{"formula": "scheelite-type NH4ReO4", "sg": "I41/a", "xc": "r2SCAN+rVV10", "occupation n_2p per N atom": 4.2, "barycentre of the filled part of the N 2p band referenced to the valence band edge Ev [eV]": -5.92, "occupation n_1s per H atom": 0.4, "barycentre of the filled part of the H 1s band referenced to the valence band edge Ev [eV]": -6.13, "occupation n_5d per Re atom": 3.9, "barycentre of the filled part of the Re 5d band referenced to the valence band edge Ev [eV]": -3.77}
{"formula": "K2InSi4O10(OH)", "sg": "P21/m, monoclinic", "xc": "r²SCAN", "occupation n_3p per K atom": 6.0, "barycentre of the filled part of the K 3p band referenced to the valence band edge Ev [eV]": -10.90, "occupation n_5s per In atom": 0.5, "barycentre of the filled part of the In 5s band referenced to the valence band edge Ev [eV]": -4.93, "occupation n_5p per In atom": 0.7, "barycentre of the filled part of the In 5p band referenced to the valence band edge Ev [eV]": -3.12}
{"formula": "Gd3Pd6Sb5", "sg": "Pmmn, orthorhombic", "xc": "r²SCAN", "occupation n_5d per Gd atom": 2.1, "barycentre of the filled part of the Gd 5d band referenced to the Fermi energy [eV]": -2.59, "occupation n_4f per Gd atom": 7.1, "barycentre of the filled part of the Gd 4f band referenced to the Fermi energy [eV]": -5.85, "occupation n_4d per Pd atom": 9.4, "barycentre of the filled part of the Pd 4d band referenced to the Fermi energy [eV]": -3.31}
{"formula": "Y3MgAl2", "sg": "P-3m1, trigonal", "xc": "r²SCAN", "occupation n_4d per Y atom": 2.3, "barycentre of the filled part of the Y 4d band referenced to the Fermi energy [eV]": -1.64, "occupation n_3p per Al atom": 2.4, "barycentre of the filled part of the Al 3p band referenced to the Fermi energy [eV]": -1.90}
{"formula": "Ba2Sr2PdAu2", "sg": "C2/m, monoclinic", "xc": "r²SCAN", "occupation n_5p per Ba atom": 6.0, "barycentre of the filled part of the Ba 5p band referenced to the Fermi energy [eV]": -14.10, "occupation n_4d per Pd atom": 9.7, "barycentre of the filled part of the Pd 4d band referenced to the Fermi energy [eV]": -2.83, "occupation n_5d per Au atom": 9.9, "barycentre of the filled part of the Au 5d band referenced to the Fermi energy [eV]": -4.62}
{"formula": "CsInNpBr6", "sg": "P312", "xc": "r2SCAN+U", "occupation n_5p per Cs atom": 6.0, "barycentre of the filled part of the Cs 5p band referenced to the valence band edge Ev [eV]": -7.67, "occupation n_5s per In atom": 1.9, "barycentre of the filled part of the In 5s band referenced to the valence band edge Ev [eV]": -2.02, "occupation n_5p per In atom": 0.8, "occupation n_6d per Np atom": 2.2}
{"formula": "CsUBr5", "sg": "C2/c, monoclinic", "xc": "r2SCAN+U", "occupation n_5p per Cs atom": 6.0, "barycentre of the filled part of the Cs 5p band referenced to the valence band edge Ev [eV]": -7.13, "occupation n_6d per U atom": 2.2, "occupation n_5f per U atom": 2.8, "barycentre of the filled part of the U 5f band referenced to the valence band edge Ev [eV]": -0.57, "occupation n_4p per Br atom": 5.3}
{"formula": "Au4InBi", "sg": "Cmcm, orthorhombic", "xc": "r²SCAN", "occupation n_6s per Bi atom": 1.9, "barycentre of the filled part of the Bi 6s band referenced to the Fermi energy [eV]": -10.99, "occupation n_6p per Bi atom": 3.1, "barycentre of the filled part of the Bi 6p band referenced to the Fermi energy [eV]": -3.69}
{"formula": "YbRuRhGe2", "sg": "I-4m2, tetragonal", "xc": "r²SCAN", "occupation n_5d per Yb atom": 1.7, "barycentre of the filled part of the Yb 5d band referenced to the Fermi energy [eV]": -4.01, "occupation n_4f per Yb atom": 13.6, "barycentre of the filled part of the Yb 4f band referenced to the Fermi energy [eV]": -0.54, "occupation n_4d per Ru atom": 7.5, "barycentre of the filled part of the Ru 4d band referenced to the Fermi energy [eV]": -2.31}
{"formula": "InSnF6", "sg": "Fm-3m", "xc": "r²SCAN", "occupation n_5s per In atom": 0.6, "barycentre of the filled part of the In 5s band referenced to the Fermi energy [eV]": -6.90, "occupation n_5p per In atom": 0.5, "barycentre of the filled part of the In 5p band referenced to the Fermi energy [eV]": -7.33, "occupation n_5s per Sn atom": 1.0, "barycentre of the filled part of the Sn 5s band referenced to the Fermi energy [eV]": -6.21}
{"formula": "ZnSb2O3Cl2", "sg": "Pnma, orthorhombic", "xc": "r2SCAN+rVV10", "occupation n_3d per Zn atom": 10, "barycentre of the filled part of the Zn 3d band referenced to the valence band edge Ev [eV]": -4.93, "occupation n_5s per Sb atom": 1.6, "barycentre of the filled part of the Sb 5s band referenced to the valence band edge Ev [eV]": -5.50, "occupation n_5p per Sb atom": 1.5, "barycentre of the filled part of the Sb 5p band referenced to the valence band edge Ev [eV]": -3.09}
{"formula": "SrPd2Zn5", "sg": "Immm, orthorhombic", "xc": "r²SCAN", "occupation n_4d per Pd atom": 9.6, "barycentre of the filled part of the Pd 4d band referenced to the Fermi energy [eV]": -3.33, "occupation n_3d per Zn atom": 10, "barycentre of the filled part of the Zn 3d band referenced to the Fermi energy [eV]": -7.36}
{"formula": "BiAlSeCl4", "sg": "I-4, tetragonal", "xc": "r2SCAN+rVV10", "occupation n_6s per Bi atom": 1.9, "barycentre of the filled part of the Bi 6s band referenced to the valence band edge Ev [eV]": -9.40, "occupation n_6p per Bi atom": 2.1, "occupation n_3p per Al atom": 1.5, "occupation n_4p per Se atom": 4.4, "barycentre of the filled part of the Se 4p band referenced to the valence band edge Ev [eV]": -1.26}
{"formula": "Ga3Al8", "sg": "C2/m", "xc": "r²SCAN", "occupation n_4s per Ga atom": 1.1, "barycentre of the filled part of the Ga 4s band referenced to the Fermi energy [eV]": -5.75, "occupation n_4p per Ga atom": 2.1, "barycentre of the filled part of the Ga 4p band referenced to the Fermi energy [eV]": -4.48, "occupation n_3p per Al atom": 2.0, "barycentre of the filled part of the Al 3p band referenced to the Fermi energy [eV]": -4.68}
{"formula": "TaCr3Pt12", "sg": "P4/mmm", "xc": "r²SCAN", "occupation n_5d per Ta atom": 3.8, "barycentre of the filled part of the Ta 5d band referenced to the Fermi energy [eV]": -4.21, "occupation n_3d per Cr atom": 4.9, "barycentre of the filled part of the Cr 3d band referenced to the Fermi energy [eV]": -2.03, "occupation n_5d per Pt atom": 8.9, "barycentre of the filled part of the Pt 5d band referenced to the Fermi energy [eV]": -3.74}
{"formula": "CaYIn2", "sg": "P4/mmm", "xc": "r²SCAN", "occupation n_4d per Y atom": 2.1, "barycentre of the filled part of the Y 4d band referenced to the Fermi energy [eV]": -1.98, "occupation n_5s per In atom": 1.3, "barycentre of the filled part of the In 5s band referenced to the Fermi energy [eV]": -5.59, "occupation n_5p per In atom": 2.5, "barycentre of the filled part of the In 5p band referenced to the Fermi energy [eV]": -1.89}
{"formula": "La6Zn2N", "sg": "P21/c, monoclinic", "xc": "r²SCAN", "occupation n_5d per La atom": 2.2, "barycentre of the filled part of the La 5d band referenced to the Fermi energy [eV]": -1.31, "occupation n_4f per La atom": 0.1, "barycentre of the filled part of the La 4f band referenced to the Fermi energy [eV]": -1.33, "occupation n_3d per Zn atom": 9.9, "barycentre of the filled part of the Zn 3d band referenced to the Fermi energy [eV]": -7.18}
{"formula": "AgPd2F6", "sg": "C2/m, monoclinic", "xc": "r²SCAN", "occupation n_4d per Ag atom": 9.4, "barycentre of the filled part of the Ag 4d band referenced to the valence band edge Ev [eV]": -2.90, "occupation n_4d per Pd atom": 8.4, "barycentre of the filled part of the Pd 4d band referenced to the valence band edge Ev [eV]": -1.44, "occupation n_2p per F atom": 5.6, "barycentre of the filled part of the F 2p band referenced to the valence band edge Ev [eV]": -4.57}
{"formula": "LaCeVN4", "sg": "Cmcm, orthorhombic", "xc": "r²SCAN", "occupation n_4f per Ce atom": 1.0, "barycentre of the filled part of the Ce 4f band referenced to the Fermi energy [eV]": -1.27, "occupation n_3d per V atom": 3.1, "barycentre of the filled part of the V 3d band referenced to the Fermi energy [eV]": -3.79, "occupation n_2p per N atom": 3.9, "barycentre of the filled part of the N 2p band referenced to the Fermi energy [eV]": -2.69}
{"formula": "VNiAl2", "sg": "P4/mmm", "xc": "r²SCAN", "occupation n_3d per V atom": 4.0, "barycentre of the filled part of the V 3d band referenced to the Fermi energy [eV]": -1.75, "occupation n_3d per Ni atom": 9.0, "barycentre of the filled part of the Ni 3d band referenced to the Fermi energy [eV]": -2.51, "occupation n_3p per Al atom": 2.4, "barycentre of the filled part of the Al 3p band referenced to the Fermi energy [eV]": -4.09}
{"formula": "Y8NiGa2", "sg": "C2/m", "xc": "r²SCAN", "occupation n_4p per Ga atom": 2.6, "barycentre of the filled part of the Ga 4p band referenced to the Fermi energy [eV]": -1.74}
{"formula": "Co2ZnB", "sg": "C2/m, monoclinic", "xc": "r²SCAN", "occupation n_3d per Co atom": 7.9, "barycentre of the filled part of the Co 3d band referenced to the Fermi energy [eV]": -2.50, "occupation n_3d per Zn atom": 10, "barycentre of the filled part of the Zn 3d band referenced to the Fermi energy [eV]": -7.55, "occupation n_2p per B atom": 2.8, "barycentre of the filled part of the B 2p band referenced to the Fermi energy [eV]": -5.45}
{"formula": "PbBAsO5", "sg": "P31, trigonal", "xc": "r²SCAN", "occupation n_6s per Pb atom": 1.9, "barycentre of the filled part of the Pb 6s band referenced to the valence band edge Ev [eV]": -4.81, "occupation n_6p per Pb atom": 0.8, "barycentre of the filled part of the Pb 6p band referenced to the valence band edge Ev [eV]": -3.31, "occupation n_2p per B atom": 1.1, "barycentre of the filled part of the B 2p band referenced to the valence band edge Ev [eV]": -6.05}
{"formula": "V3O5F", "sg": "Pm, monoclinic", "xc": "r2SCAN+U", "occupation n_3d per V atom": 3.0, "barycentre of the filled part of the V 3d band referenced to the valence band edge Ev [eV]": -3.45, "occupation n_2p per O atom": 4.9, "barycentre of the filled part of the O 2p band referenced to the valence band edge Ev [eV]": -4.39, "occupation n_2p per F atom": 5.6, "barycentre of the filled part of the F 2p band referenced to the valence band edge Ev [eV]": -6.57}